Simulation summary

| compound | symmetry | functional | incompressibility [GPa] | measured |
|---|---|---|---|---|
| calcium manganese oxide (CaMn$_4$O$_8$) | C2/m, #12 | r2SCAN+U | 86 | - |
| Y-Rh-Zn compound Y$_2$RhZn$_2$ | C2/c, #15 | DFT (r2SCAN) | 77 | - |
| cerium tungsten oxide (Ce$_2$W$_3$O$_{12}$) | C2/c, #15 | r2SCAN+U | 65 | - |
| Fe$_3$GeC | C2/c, #15 | DFT (r2SCAN) | 153 | - |
| MoF3 | R-3c | r2SCAN+U | 26 | - |
| CsScP$_2$S$_7$ | C2, #5 | r2SCAN+rVV10 | 20 | - |
| yttrium niobium germanide (Y$_2$Nb$_3$Ge$_4$) | Pnma, #62 | DFT (r2SCAN) | 135 | - |
| MgFe2SbO6 | P1 | r2SCAN+U | 174 | - |
| Hf5TiIn4 | P4/mmm | DFT (r2SCAN) | 107 | - |
| skutterudite YOs$_4$P$_{12}$ | - | DFT (r2SCAN) | 188 | bulk modulus = 189 GPa (filled skutterudite) |
| Ba3Zn2Sb2As2 | C2/m | r2SCAN+rVV10 | 40 | - |
| Sc-Cu-Zn compound ScCuZn$_2$ | Cmcm, #63 | DFT (r2SCAN) | 101 | - |
| Dy-Rh-Sn compound DyRhSn | P$\bar{6}$2m, #189 | DFT (r2SCAN) | 118 | - |
| titanium niobium oxide (Ti$_{15}$NbO$_{32}$) | P$\bar{4}$m2, #115 | r2SCAN+U | 195 | - |
| Tb4IrIn | F-43m | DFT (r2SCAN) | 69 | - |
| Ti-Pd-Zn compound Ti$_2$Pd$_4$Zn$_3$ | C2/m, #12 | DFT (r2SCAN) | 160 | - |
| Ta-V-Mo compound TaV$_3$Mo$_8$ | Cmmm, #65 | DFT (r2SCAN) | 249 | - |
| yttrium cobalt silicide (YCo$_2$Si) | Cmcm, #63 | DFT (r2SCAN) | 133 | - |
| La-Co-Sn compound La$_4$CoSn$_2$ | I4/mmm, #139 | DFT (r2SCAN) | 53 | - |
| Nb-Ir compound NbIr$_8$ | I4/mmm, #139 | DFT (r2SCAN) | 355 | - |
| Mg-Cu compound MgCu$_3$ | P6$_3$/mmc, #194 | DFT (r2SCAN) | 108 | - |
| Y-Ga-Al compound Y$_2$Ga$_3$Al$_3$ | R$\bar{3}$m, #166 | DFT (r2SCAN) | 72 | - |
| Ba₂ZnIrO₆ | Fm-3m, #225 | DFT (r2SCAN) | 140 | - |
| barium tantalum oxide (Ba$_3$Ta$_2$O$_8$) | R$\bar{3}$m, #166 | DFT (r2SCAN) | 75 | - |